Calculated properties

- reactant complex of the gas-phase ligand exchange Co(tmeda)Cl2 + Al(C2H5)3 → Co(tmeda)(C2H5)Cl + Al(C2H5)2Cl, quartet; tmeda: tetramethylethylenediamine: r²SCAN-D4//ωB97X-D3(BJ) (remark: not checked against measurements) ΔH_298 with respect to the isolated reactants -79.1 kJ/mol
- a-SiO$_{2}$ slab with a surface OH concentration of 4.1 per nm², reaction O-H* + O-Ta(OEt)4* → (O)2Ta(OEt)3* + EtOH (later ligand exchange; following O-H* + Ta(OEt)5 → O-Ta(OEt)4* + EtOH; the grafted Ta is bonded to one O and one OH of the surface), 1.45 nm² cell: r²SCAN+rVV10 (remark: this method missed its lab check on barriers; one patch of a glass that a learned potential made) energy barrier 0.33 eV, activation barrier for the reverse reaction, starting from the adsorbed products 0.53 eV, overall ΔE‡ including the desorption step (greatest rise from any state to any that follows it) 1.03 eV
- gaseous Co(CO)(NO)(N2), name: carbonyl(dinitrogen)(nitrosyl)cobalt: binary-encounter-Bethe (BEB) theory on G0W0 levels//ωB97X-D3(BJ) (remark: not checked against measurements; spin-contaminated) total cross section for ionization by electron impact at 50 eV 11.6 Å², total cross section for ionization by electron impact at 70 eV 13.0 Å², total cross section for ionization by electron impact at 100 eV 13.5 Å², total cross section for ionization by electron impact at 200 eV 12.0 Å², total cross section for ionization by electron impact at 500 eV 7.89 Å², total cross section for ionization by electron impact at 1000 eV 5.03 Å²
- baddeleyite (zirconium oxide), C substitutional on O adjacent to a F substitutional on O, charge 0, spin 1/2, on the O site with 4 Zr at a mean 2.21 Å and the O site with 3 Zr at a mean 2.09 Å, about C1 symmetry: DD-PBE0 on HSE06 geometries (remark: this charge is never the stable one) net spin magnetization summed over all C sites 0.68 electrons, net spin magnetization summed over all F sites 0.00 electrons, net spin magnetization summed over all O sites 0.18 electrons, net spin magnetization summed over all Zr sites 0.14 electrons
- gas-phase formation of Rh(SiCl3)Cl2 and SiCl4 from RhCl3 and Si2Cl6 by silylation: ωB97M-V//ωB97X-D3(BJ) (remark: not checked against measurements; a ground state's spin is unsure) heat of reaction ΔH at 298 K -185.1 kJ/mol, Gibbs free energy change for the reaction at 100 °C and 1 bar -183.1 kJ/mol, Gibbs free energy change for the reaction at 200 °C and 1 bar -183.0 kJ/mol, Gibbs free energy change for the reaction at 300 °C and 1 bar -183.1 kJ/mol, Gibbs free energy change for the reaction at 400 °C and 1 bar -183.2 kJ/mol
- HfZrO$_{4}$ (HZO) [Pc, #7], Sr substitutional on Hf, polar orthorhombic phase, Hf and Zr in alternate (001) planes, charge -1, spin 1/2, about C1 symmetry, nucleus: Hf with 7 O at 2.03 to 2.26 Å, 2.08 Å from the atom with the most spin: hybrid DFT (HSE06) (remark: this charge is never the stable one; the isotropic part lacks core polarization) Hf-177 isotropic HFCC -25.7 MHz, ¹⁷⁷Hf dipolar HFC A$_{dip}$ (A∥ = A$_{iso}$ + 2A_dip) -0.81 MHz
- reaction Si2H6* + Cl* → SiH3SiH2* + HCl* on Si-terminated PtSi(011) (axes b < a < c) precovered with 6.3 Cl per nm², 1.58 nm² cell: rev-vdW-DF2 (remark: this method missed its lab check on clean surfaces' barriers; the layer rearranges into a higher form than its reference, and a lower one may exist; the barrier may be too high, as the path starts above the reactants' lowest state; the surface itself rearranges) barrier height from the separately adsorbed reactants 1.57 eV
- amorphous In-Ga-Zn oxide (In:Ga:Zn = 5:1:6), O atom (neighbours Zn at 2.01 Å (which has 4 O), Zn at 2.03 Å (4 O), In at 2.04 Å (5 O), In at 2.18 Å (6 O)), defect-free, quenched sample 7: HSE06 ΔSCF on r²SCAN geometries (remark: not checked against measurements; a learned potential made the glass) O 1s core-level binding energy shift relative to the O average in the defect-free film 0.17 eV
- SnO$_{2}$:I (P42/mnm, 1.04% of O sites, [I] = 5.7×10²⁰ cm⁻³), periodic array of neutral dopants, at the undoped r2SCAN lattice, site symmetry m, no spin-orbit coupling: TASK on r²SCAN geometries (remark: not checked against measurements; another form is close in energy, and other methods may prefer it) rigid-band Fermi level above the CBM of the pristine host at the same electron density 0.827 eV, electronic density of states at E$_{F}$ from the undoped band structure, rigidly filled with the same number of conduction electrons 1.2e+21 per eV per cm³
- CoAl [Pm-3m], Br trapped at a vacancy of Al, Br next to 8 Co and 6 Al, including the vacancy's formation, Br taken from Br2 gas, removed Al referred to the pure element: r²SCAN+rVV10 on rescaled r²SCAN geometries (remark: not checked against measurements; run without spin, though r2SCAN would give the crystal moments) heat of solution without zero-point correction 5.96 eV, ZPE-corrected solution energy (ZPE from r2SCAN) 5.97 eV
- cubic diamond (carbon), substitutional Sn adjacent to an interstitial H atom, net spin 0 μB at charge +1 and 1 μB at charge 0: hybrid DFT (HSE06) (remark: the pair isn't bound at some charges; such energies were too low in their lab check) photon energy of vertical emission on electron capture at charge +1, if radiative 1.79 eV, E$_{abs}$ for electron photoemission to the conduction band from q = 0 (vertical) 4.16 eV, classical (Franck-Condon) emission energy for radiative hole capture at charge 0 1.14 eV, vertical photoionisation energy for hole release from charge state +1 3.50 eV
- Mn on the Al site at the coincidence interface between RuAl(110) and Ta-terminated TaN(0001) in the WC structure, one solute atom per 1.51 nm², matched at 6:10 surface cells, rotated by 24.7°, TaN strained by 1.6% and -0.5%: DFT (PBEsol) (remark: the same calculation in r2SCAN missed its lab check; an idealized interface, with no sites tried inside the TaN; the conductor would break within itself first) Rice-Wang ΔW$_{sep}$ per solute, solute retained on the cleaved RuAl surface (< 0 embrittling) -0.05 eV
- MoP (molybdenum phosphide) [P$\bar{6}$m2, #187], free-standing (0001) slab, 1.11 nm thick,, 7 atomic layers, both faces Mo-terminated, with 5.5 Cl atoms/nm² adsorbed in an ordered layer on the top face: PBEsol + non-self-consistent spin-orbit coupling on rescaled r²SCAN geometries Fermi-level DOS normalized per conductor atom 0.942 states/(eV atom)
- clean monoclinic HfO$_{2}$(001) surface, F atom (in C4F4; bonded to C, and to Hf of the surface) of reacted hexafluorobutadiene (split into C4F4 (on Hf and O) and 2 × F (on Hf)), coverage 0.95 per nm²: PBEsol ΔSCF on r²SCAN+rVV10 geometries (remark: not checked against measurements; the surface is metastable, as it has a lower form; other products may be lower) F 1s core-electron binding-energy shift relative to molecular C$_{4}$F$_{6}$ in the gas phase, F bound to C at 1.31 Å -3.21 eV
- an extra Cl atom in amorphous Ir45Ta55, in one cell, at the highest saddle of the easiest endless path, with nearby atoms Ta 2.35, Ir 2.38, Ta 2.38, Ta 2.39, Ir 2.50, Ta 2.91 Å away, without zero-point energy: DFT (r2SCAN) (remark: not checked against measurements; for H in metallic glasses such barriers are mostly above the measured ones; a learned potential made the glass) overall activation barrier per atom for permeation from Cl$_{2}$ in the gas phase 2.97 eV
- clean GaN(10$\bar{1}$0), O atom (in O4Ru; bonded to Ru) of reacted RuO4 (split into O3Ru (on Ga and N) and O (on Ga)), coverage 1.01 per nm²: PBEsol ΔSCF on r²SCAN+rVV10 geometries (remark: not checked against measurements; other products may be lower; less sure, as electrons probably drifted into a level that the hole pulls down) ΔBE(O 1s) vs. O bonded to Ru in RuO$_{4}$(g) -3.96 eV
- amorphous Ga-Zn oxide (Ga:Zn = 1:2), Ga atom (bonded to 4 O; 3.79 Å from the defect) at interstitial H (charge -1; as H on metal; nearest metals Ga at 1.5 Å, Ga at 2.6 Å, Zn at 2.9 Å, Zn at 3.0 Å and Ga at 3.1 Å): DFT (r2SCAN) (remark: not checked against measurements; a learned potential made the glass; usually not the lowest form at this charge; includes a lasting rearrangement of the glass; without the cell's charged background, about 0.2 eV higher per unit of positive charge; with the core hole its sign may differ) initial-state Ga 1s core-level binding energy shift relative to the Ga average in the defect-free film 0.03 eV, initial-state ΔBE(Ga 1s) vs. the same atom without the defect 0.12 eV
- the aqueous oxidation of the Si-Ge bond of SiF3-Ge(GeH3)3 (a cluster model of SiGe) by peracetic acid, 3 further explicit waters, etchant at 1 mol/L, multistep oxidation: ωB97M-V/SMD//B3LYP-D4 (remark: this method missed its lab check) free energy of the product complex with respect to the isolated reactants at 25 °C -442.5 kJ/mol
- amorphous oxide with a metal composition of In:Ga:Zn = 1:4:1, O atom (bonded to 1 In and 2 Ga at 1.85 to 2.19 Å), defect-free, quenched sample 6: r²SCAN with semicore states (remark: such values missed their lab check; a learned potential made the glass) ¹⁷O quadrupolar coupling constant C_Q 5.04 MHz
- amorphous oxide with a metal composition of In:Ga:Zn = 2:1:2, O atom (bonded to 1 In, 1 Ga and 1 Zn; 3.19 Å from the defect) at an O vacancy holding one H (charge +1; as H on metal; the missing O was bonded to 2 In and 1 Ga; nearest metals In at 2.0 Å, Ga at 2.0 Å, In at 2.1 Å, Ga at 3.2 Å and Zn at 3.6 Å): DFT (r2SCAN) (remark: not checked against measurements; a learned potential made the glass; includes a lasting rearrangement of the glass; without the cell's charged background, about 0.2 eV higher per unit of positive charge; with the core hole its sign may differ) initial-state O 1s core-level binding energy shift relative to the O average in the defect-free film -0.04 eV, initial-state ΔBE(O 1s) vs. the same atom without the defect 0.14 eV
- gas-phase reaction Rh(Me-amd)(CO)$_{2}$ + CH$_{3}$SH → Rh(CH$_{3}$S)(CO)$_{2}$ + HMe-amd, HMe-amd: N,N'-dimethylacetamidine, Me-amd: N,N'-dimethylacetamidinate: transition-state theory with Eckart tunneling on r²SCAN-D4//ωB97X-D3(BJ) (remark: the same calculation in ωB97M-V missed its lab check on rates) log10(k$_{∞}$/cm³ molecule⁻¹ s⁻¹) at 100 °C -16.9, log10(k$_{∞}$/cm³ molecule⁻¹ s⁻¹) at 200 °C -16.4, log10(k$_{∞}$/cm³ molecule⁻¹ s⁻¹) at 300 °C -16.1, log10(k$_{∞}$/cm³ molecule⁻¹ s⁻¹) at 400 °C -15.8
- otherwise uncovered (110) surface of GaAs, reaction C(CH3)3* → H* + CH2C(CH3)2(g) (β-hydride elimination; the group's β H atom goes to the Ga atom that bore the alkyl) at two bonded surface atoms (Ga-C(CH3)3 and bare As), 1.35 nm² cell: rev-vdW-DF2//r²SCAN+rVV10 (remark: not checked against measurements; a higher saddle may lie on the way; a lower path may exist; the saddle covers only a later part of the step; the surface rearranged as it relaxed) reaction barrier 1.02 eV
- vacant Al site close to the coherent, pseudomorphic Al$_{0.5}$Ga$_{0.5}$N/GaN(0001) interface, 1.0 Å into the Al0.5Ga0.5N from interface 2, the N face, (000-1), of GaN against Al0.5Ga0.5N, at a site bonded to 4 N: HISS (remark: one site in one model; a metastable level in HSE06; a broken-symmetry spin state; the same calculation in HSE06 missed its lab check) E(+1/0) − E$_{V}$, with E$_{V}$ of GaN 1.35 eV
- bare Si$_{0.5}$Ge$_{0.5}$(100) slab with surface dimers buckled in a p(2 × 2) pattern, N atom (bonded to 2 H and N) of intact adsorbed N2H4, coverage 0.82 per nm²: r²SCAN ΔSCF on r²SCAN+rVV10 geometries (remark: not checked against measurements; one random arrangement of the alloy) N 1s chemical shift in the initial-state approximation, referenced to nitrogen bonded to 2 H and one N in the free N$_{2}$H$_{4}$ molecule 2.12 eV
- reaction Co(iPr-amd)2* → Co(CH3CH(CH3)NC(CH3)NC(CH3)CH3)(iPr-amd)* + H* on Co/Si-terminated CoSi(100) precovered with 1.9 N(CH3)2 per nm², 1.56 nm² cell, iPr-amd: N,N'-diisopropylacetamidinate: harmonic transition-state theory on rev-vdW-DF2 (remark: this method missed its lab check on clean surfaces' barriers; the barrier may be far too high, as the path may not begin at the reactant's lowest pose; may be too fast, as any rise to the separated fragments isn't counted) log₁₀ of the reaction probability per gas-surface collision at 300 °C, without blocking by the layer -3.9
- the gas-phase protolysis Pt(CH3)2(CO)2 + N2H4 → Pt(NH2NH)(CH3)(CO)2 + CH4: CCSD(T)//ωB97X-D3(BJ) (remark: the same calculation in ωB97M-V missed its lab check on transition metals' reaction enthalpies) heat of reaction ΔH at 298 K -25.3 kJ/mol
- gas-phase protolysis Ni(CH2CHCH2)Cp + CH3SH → Ni(CH2CHCH2)(CH3S) + CpH: ωB97X-D3(BJ) molar reaction entropy Δ$_{r}$S at T = 298 K and p = 1 bar 5.2 J/(mol K), reaction zero-point energy change ΔE$_{ZPE}$ 4.3 kJ/mol
- WOCl$_{4}$(ads) → WCl$_{4}$(ads) + O(ads) on tetragonal WSi$_{2}$(112) (Si termination, Si precoverage 14.5 nm⁻²), 1.24 nm² cell: harmonic transition-state theory on r²SCAN+rVV10//rev-vdW-DF2 (remark: the same calculation in rev-vdW-DF2 missed its lab check on clean surfaces' barriers; the barrier may be too high, as the path starts above the reactants' lowest state; the saddle has no imaginary mode on a rigid slab; the search may have missed a lower arrangement of the layer; further bonds break past the saddle) common logarithm of the reaction probability per molecule striking the surface from the gas at 300 °C 0.0
- surface step CH$_{3}$N(CH)CH$_{3}$* → N(CH$_{3}$)$_{2}$* + CH* on aluminum/copper-terminated θ-CuAl$_{2}$(101): RPBE//rev-vdW-DF2 E$_{TS}$ − E$_{IS}$, with the adsorbed reactant as initial state 0.79 eV
- 3C-silicon carbide, P substitutional on Si adjacent to a vacant C site, 3C polytype, charge 0, spin 1/2, about Cs symmetry, nucleus: P with 3 C at 1.86 Å, part of the defect, 3.19 Å from the atom with the most spin: r²SCAN on HSE06 geometries (remark: the isotropic part lacks core polarization) isotropic component of the phosphorus-31 hyperfine tensor 20.0 MHz, axial hyperfine parameter b of phosphorus-31 (with A∥ = a + 2b) 4.43 MHz
- reaction of Ta(NH$_{2}$)F$_{4}$ with NH$_{3}$ to form Ta(NH$_{2}$)$_{2}$F$_{3}$ and HF in the gas phase: collision-limit rate theory on PW6B95-D3(BJ)//ωB97X-D3(BJ) (remark: the same calculation in ωB97M-V missed its lab check on rates; no saddle was found, and the real rate may be far lower) log10 k$_{∞}$ at 100 °C (upper limit, k$_{∞}$ in cm³ molecule⁻¹ s⁻¹) -20.1, log10 k$_{∞}$ at 200 °C (upper limit, k$_{∞}$ in cm³ molecule⁻¹ s⁻¹) -17.8, log10 k$_{∞}$ at 300 °C (upper limit, k$_{∞}$ in cm³ molecule⁻¹ s⁻¹) -16.3, log10 k$_{∞}$ at 400 °C (upper limit, k$_{∞}$ in cm³ molecule⁻¹ s⁻¹) -15.1
- non-crystalline Ga-Zn oxide of metal composition Ga:Zn = 1:5, O atom (neighbours Zn at 1.84 Å (which has 4 O), Zn at 1.88 Å (4 O), Zn at 1.89 Å (4 O); 3.08 Å from the defect) at an O vacancy holding two H (charge 0; as two H on metals; the missing O was bonded to 4 Zn; nearest metals Zn at 2.0 Å, Zn at 2.1 Å, Zn at 2.4 Å, Zn at 2.8 Å and Zn at 2.9 Å): HSE06 ΔSCF on r²SCAN geometries (remark: not checked against measurements; a learned potential made the glass; includes a lasting rearrangement of the glass) O 1s core-level binding energy shift relative to the O average in the defect-free film -0.91 eV